{"formula": "uranium chromium carbide UCrC2", "sg": "Pnma", "case": "boron substituting for carbon (6-fold site), 1 of 16 replaced", "xc": "r2SCAN", "ΔE_sub [eV]": 0.89}
{"formula": "intermetallic Au3Ag2Zn2", "sg": "C2/m", "case": "magnesium substituting for zinc, 1 of 8 replaced", "xc": "HSE06", "remark": "doubtful: it includes the strain energy of another functional's geometry", "ΔE_sub [eV]": -0.70}
{"formula": "titanium cobalt silicide TiCoSi", "sg": "P-62m", "case": "silver substituting for silicon (next to 3 Co and 6 Ti), 1 of 9 replaced", "xc": "r2SCAN+SOC", "remark": "doubtful: it includes the strain energy of another functional's geometry", "ΔE_sub [eV]": 3.83}
{"formula": "SnSiC2", "sg": "R3m", "case": "bismuth substituting for tin, 1 of 7 replaced", "xc": "PBEsol", "ΔE_sub [eV]": 1.92}
{"formula": "Cu4Ga3AlO8", "sg": "P2/m", "case": "Ag substituting for Cu (site 1 of 2), 1 in 8", "xc": "r2SCAN", "ΔE_sub [eV]": 0.58}
{"formula": "Cu2SiO3", "sg": "Cmc21", "case": "Ga substituting for Si, 1 in 6", "xc": "r2SCAN+D3(BJ)-ATM", "ΔE_sub [eV]": 3.32}
{"formula": "magnesium cadmium sulfide MgCd3S4", "sg": "P3m1", "case": "indium substituting for magnesium, 1 of 4 replaced", "xc": "r2SCAN", "remark": "doubtful", "ΔE_sub [eV]": 2.85}
{"formula": "yttrium manganese iridium silicide Y2MnIr4Si3", "sg": "P-4m2", "case": "scandium substituting for yttrium, 1 of 8 replaced", "xc": "PBEsol", "remark": "not the ground state", "ΔE_sub [eV]": 0.55}
{"formula": "magnesium zinc sulfide Mg2Zn5S7", "sg": "R3m", "case": "cadmium substituting for zinc (site 5 of 5), 1 of 15 replaced", "xc": "r2SCAN+D4", "ΔE_sub [eV]": 0.42}
{"formula": "Bi2Te3-type indium(III) telluride", "case": "yttrium substituting for indium, 1 of 14 replaced", "xc": "LDA", "remark": "doubtful: it includes the strain energy of another functional's geometry", "ΔE_sub [eV]": -1.87}
{"formula": "Sn4Ge3Si3", "sg": "Cm", "case": "Pb substituting for Ge (site 1 of 3), 1 in 9", "xc": "optPBE-vdW", "remark": "doubtful: it includes the strain energy of another functional's geometry", "ΔE_sub [eV]": 0.35}
{"formula": "intermetallic Zn2In3", "sg": "P63/mmc", "case": "mercury substituting for indium (10-fold site), 1 of 18 replaced", "xc": "HSE06", "remark": "doubtful", "ΔE_sub [eV]": 0.10}
{"formula": "CaTlTeI", "case": "sulfur substituting for iodine in a sheet, 1 of 9 replaced", "xc": "PBEsol", "ΔE_sub [eV]": 1.77}
{"formula": "intermetallic RuRh4Al5", "sg": "P4/mmm", "case": "silver substituting for ruthenium, 1 of 4 replaced", "xc": "PBEsol", "ΔE_sub [eV]": 1.27}
{"formula": "palladium gold tin antimonide Pd3AuSn2Sb6", "sg": "R-3", "case": "cadmium substituting for palladium, 1 of 6 replaced", "xc": "r2SCAN+rVV10+SOC", "remark": "doubtful: it includes the strain energy of another functional's geometry", "ΔE_sub [eV]": 1.59}
{"formula": "Sb2Se2Te", "sg": "R3m", "case": "tantalum substituting for antimony (next to 6 Se), 1 of 14 replaced", "xc": "r2SCAN+rVV10", "ΔE_sub [eV]": -0.23}